With rSCAN, we obtain for a neutral Mg vacancy (next to 5 Al, 5 Mg and 2 Sr) in SrMg7Al5 in Cm (26-atom cell, from the pure elements) (remark: doubtful: it includes the strain energy of another functional's geometry) a formation energy E$_{f}$ of 0.9 eV.
With DFT-HSE06, we obtain for bcc Ta (311) (4.5 Å slab) a workfunction of 3.8 eV. In the lab, Ta (bcc, Im-3m) shows a work function of 4.1 eV (average apparent electron work function).
Calculations on Ge substituting for Te in TlSe-type InGaTe2 in I4/mcm (1 in 16) with MACE-MPA-0 (machine-learned potential) yield a substitution energy of 1.6 eV.
Calculations on Mn$_{3}$Fe$_{4}$ (110) in C2/m, No. 12 (11.4 Å slab) with DFT-PBEsol (remark: doubtful) yield a workfunction of 4.7 eV.
With DFT-PBEsol, we obtain for Ta-site vanadium in Sr$_{2}$ZrTaO$_{6}$ in P$\bar{1}$, No. 2 (site fraction 1/4) a substitution energy of -0.3 eV.
Calculations on Rb$_{2}$Pd$_{3}$S$_{4}$ (010) in Fddd, No. 70 (10.7 Å slab) with DFT (LDA) yield a workfunction of 4.3 eV.
Calculations on the (010) surface of Cs3IrF6 in C2/m (12.8 Å film) with HSEsol+SOC yield a calculated direct gap E$_{g}$,dir of 3.095 eV.
With DFT-PBEsol, we obtain for Y2ScRh3 in Cmmm a ΔE$_{f}$ of -0.8 eV per atom.
With r2SCAN-L, we obtain for Cd substituting for In in ScAg2In4 in P4/mmm (1 in 16) an electronic DOS in a window of about ±0.4 eV centered on the Fermi energy of 0.385 states/eV per atom.
Calculations on a neutral Cu vacancy (V$_{Cu}$) (4-fold site) in covellite CuS (36-atom supercell) with HSE12s yield an electronic DOS in a window of about ±0.4 eV centered on the Fermi energy of 0.283 states/eV per atom.
Calculations on FrPbCO$_{3}$F in P$\bar{6}$m2, No. 187 with r2SCAN+rVV10 yield a calculated largest eigenvalue gap in the neighborhood of the Fermi level of 3.797 eV and a calculated energy separation between the highest filled and lowest empty states of 3.797 eV.
With DFT-HSE06, we obtain for Mn substituting for Co (site 1 of 2) in MgCo in Fd-3m (1 in 12) (remark: doubtful: the cell isn't fully relaxed) an electronic DOS in a window of about ±0.4 eV centered on the Fermi energy of 0.322 states/eV per atom, a spin polarisation near the Fermi level of -9.08 %, a net μ$_{spin}$ per cell of 25.9 μ_B and a largest local spin magnetic moment μ$_{spin}$ of 4.112 μ_B.
Calculations on Co$_{2}$Si$_{3}$ (0001) in P$\bar{3}$m1, No. 164 (9.3 Å slab) with DFT (LDA) (remark: doubtful: it includes the strain energy of another functional's geometry) yield a specific surface energy of 1.8 J/m².
With HSEsol+SOC, we obtain for VAu (010) in P2$_{1}$/m, No. 11 (4.1 Å slab) a calculated energy band gap of 0.0 eV.
With r2SCAN+SOC, we obtain for Te-site As (As$_{Te}$) (site 6 of 6) in Cd$_{2}$ZnTe$_{3}$ in P1, No. 1 (site fraction 1/12) (remark: doubtful: it includes the strain energy of another functional's geometry) a substitution energy of 1.3 eV.
Calculations on a (11$\bar{2}$0) thin film of Sc$_{2}$SnN (~10 Å thick, indexed on the ordered crystal's axes, outermost Sc replaced by Y) with HSEsol yield an electronic DOS in a window of about ±0.2 eV centered on the Fermi energy of 0.377 states/eV per atom.
With SCAN, we obtain for Ge-site Sb (Sb$_{Ge}$) in MgPt$_{7}$Ge$_{2}$Bi$_{2}$ in Fmmm, No. 69 (site fraction 1/4) an electronic DOS in a window of about ±0.4 eV centered on the Fermi energy of 0.506 states/eV per atom.
Calculations on RhPt$_{4}$Pd$_{7}$ in P$\bar{3}$m1, No. 164 with PET-OMat-S (machine-learned potential) yield an isotropic shear modulus μ (Hill approximation) of 51.68 GPa, an E$_{Hill}$ of 142.6 GPa, a stiffness matrix element C11 of 298.5 GPa, a stiffness matrix element C12 of 158.9 GPa, a stiffness matrix element C13 of 143.2 GPa and a stiffness matrix element C33 of 290.4 GPa.
Calculations on a neutral Mn-on-Sc antisite in ScMnFeB2 in I-4m2 (25-atom cell) with DFT-PBEsol yield an electronic DOS in a window of about ±0.4 eV centered on the Fermi energy of 0.610 states/eV per atom, a spin polarisation near the Fermi level of 20.81 %, a net μ$_{spin}$ per cell of 17 μ_B and a largest local spin magnetic moment μ$_{spin}$ of 3.129 μ_B.
With r2SCAN+SOC, we obtain for Ti-site Ca (Ca$_{Ti}$) in B11 TiAu (site fraction 1/16) a substitution energy of 1.7 eV.
With HISS, we obtain for DyAgPb in P6$_{3}$mc, No. 186 a net spin moment of 1.7 μB per atom.
With GAM, we obtain for NaLi3B4C4 in P-6m2 a V/N of 8 Å^3/atom.
Calculations on Ga$_{3}$NPAs in Imm2, No. 44 with mBEEF (remark: doubtful: it includes the strain energy of another functional's geometry) yield a ΔE$_{f}$ of -0.3 eV per atom.
With DFT-r2SCAN, we obtain for In-site Tl (Tl$_{In}$) in Mn$_{2}$InTaO$_{6}$ in R3, No. 146 (site fraction 1/4) a unit cell dimension a of 5.379 Å, a c-axis lattice parameter of 14.26 Å, an average of the 6 shortest interatomic distances from the doping site of 2.264 Å and an atomic volume change ΔΩ/Ω$_{0}$ of 0.871 %.